Calculated properties

Task: estimate the r2SCAN+rVV10 result for InPbRbCl<sub>4</sub> in No. 107.
Answer: m<sub>n</sub>* parallel to the (001) plane 0.75 m₀

Q: What does r2SCAN+rVV10 give for C<sub>7</sub>H<sub>5</sub>Cl<sub>2</sub>FN<sub>2</sub>O<sub>3</sub> in No. 2?
A: The electron effective mass m<sub>e</sub>* at 17° to [1−1−1] is 1.6 m₀, the electron effective mass m<sub>e</sub>* at 21° to [111] is 2.6 m₀ and the effective mass of electrons (25° from the normal to the a–c plane) is 5.5 m₀.

Task: estimate the r2SCAN+rVV10 result for CdTbCsCl<sub>6</sub> in No. 149.
Answer: m<sub>n</sub>* parallel to the (001) plane 0.70 m₀ and electron effective mass along the c axis 1.4 m₀

Q: What does r2SCAN meta-GGA give for La3CuAl2O9 in P-3m1?
A: The m<sub>n</sub>* parallel to the (001) plane is 2.0 m₀ and the electron effective mass along the c axis is 2.6 m₀.

Q: What does r2SCAN meta-GGA give for KCdClF2 in P4/mmm?
A: The m<sub>n</sub>* parallel to the (001) plane is 0.47 m₀ and the electron effective mass along the c axis is 0.33 m₀.

Task: estimate the r2SCAN+rVV10 result for Sr<sub>3</sub>AsP<sub>2</sub> in No. 189.
Answer: m<sub>n</sub>* parallel to the (001) plane 1.1 m₀ and electron effective mass along the c axis 0.14 m₀

Task: estimate the r2SCAN+U result for Mn<sub>2</sub>AgLiCl<sub>6</sub> in No. 146.
Answer: m<sub>n</sub>* parallel to the (001) plane 0.47 m₀ and electron effective mass along the c axis 0.50 m₀

Q: What does r2SCAN meta-GGA give for TiGaSbO<sub>6</sub> in No. 102?
A: The m<sub>n</sub>* parallel to the (001) plane is 1.9 m₀ and the electron effective mass along the c axis is 0.61 m₀.

Task: estimate the r2SCAN+rVV10 result for Na2ScNpTe4 in P2/m.
Answer: m<sub>e</sub>* along b 0.46 m₀, electron eff. mass (9° off the (100) normal) 0.72 m₀ and effective mass m<sub>n</sub>* for electrons 9° away from the c axis 1.2 m₀

Q: What does r2SCAN meta-GGA give for CaS<sub>2</sub> in No. 140?
A: The m<sub>n</sub>* parallel to the (001) plane is 0.45 m₀ and the electron effective mass along the c axis is 2.4 m₀.

Q: What does r2SCAN meta-GGA give for FrHS<sub>2</sub>O<sub>7</sub> in No. 2?
A: The electron effective mass m<sub>e</sub>* at 16° to [1−11] is 0.48 m₀, the electron effective mass m<sub>e</sub>* at 18° to [10−1] is 0.56 m₀ and the electron effective mass m<sub>e</sub>* at 15° to [111] is 0.59 m₀.

Task: estimate the r2SCAN meta-GGA result for La3YCu2O8 in P4mm.
Answer: m<sub>n</sub>* parallel to the (001) plane 0.52 m₀

Q: What does r2SCAN+U give for GaMnO<sub>3</sub> in No. 63?
A: The electron effective mass along [100] is 0.84 m₀, the electron effective mass along the c axis is 1.4 m₀ and the m<sub>e</sub>* along b is 7.2 m₀.

Q: What does r2SCAN meta-GGA give for Mo<sub>2</sub>PbSrO<sub>8</sub> in No. 119?
A: The m<sub>n</sub>* parallel to the (001) plane is 2.3 m₀ and the electron effective mass along the c axis is 1.6 m₀.

Task: estimate the r2SCAN+rVV10 result for RuCdCsCl<sub>6</sub> in No. 5.
Answer: effective mass m<sub>n</sub>* for electrons 2° away from the c axis 7.1 m₀ and m<sub>e</sub>* along b 19 m₀

Q: What does r2SCAN meta-GGA give for Ag3SnP7 in P21/m?
A: The effective electron mass at 11° to the ab-plane normal is 0.25 m₀, the m<sub>e</sub>* along b is 0.44 m₀ and the electron effective mass m<sub>e</sub>* at 11° from a is 1.1 m₀.